DFT results

formula	system	theory	remark	result
free-standing (100) slab of polar orthorhombic (Pca21) Hf0.5Zr0.5O2 with 6 cation layers	polar axis along c, alternating Hf and Zr planes, 2 H2O adsorbed per 26 Å² surface cell on each side	HSE06 on r2SCAN+rVV10 geometries	not checked against measurements; sensitive to the arrangement of H; the k-mesh can miss a band edge	electron affinity (EA) based on the bulk conduction band edge, on the face with negative polarisation charge 1.55 eV
unsupported (100) nanosheet comprising 6 cationic layers of orthorhombic Pbcn-ZrO2	clean slab, indexed to a 5.0 × 5.6 × 5.2 Å bulk cell	r2SCAN+rVV10	not checked against measurements; the Pbcn crystal isn't quite a minimum; it may have no barrier to the lower form; only metastable; the k-mesh can miss a band edge	electron affinity E_vac − EC (bulk EC, avg. of both faces) 2.81 eV
freestanding (110)-oriented film of rocksalt AlN (Fm-3m, 10 cation layers thick)	2×2 supercell, 5 H2O adsorbed on each surface per 46 Å² cell	r2SCAN+rVV10	not checked against measurements; some molecules are loosely bound and turn easily; sensitive to the arrangement of H; the k-mesh can miss a band edge	electron affinity E_vac − EC (bulk EC, avg. of both faces) -2.62 eV
a free-standing (110) film of 4 cation layers cut from α-PbO2-type (Pbcn) TiO2	indexed on a 4.5 × 5.5 × 4.9 Å cell, with 2 HF taken up on each face per 35 Å² cell	r2SCAN+rVV10	not checked against measurements; sensitive to the arrangement of H; the k-mesh can miss a band edge	electron affinity E_vac − EC (bulk EC, avg. of both faces) 5.04 eV
unsupported 4-cation-layer slab model of the rutile (P42/mnm) GeO2 (110) surface	2×1 surface cell, 1 × (3 oxygen atoms replaced by 2 nitrogen atoms) on each face per 36 Å² cell	r2SCAN+rVV10	not checked against measurements; the k-mesh can miss a band edge	electron affinity E_vac − EC (bulk EC, avg. of both faces) 5.71 eV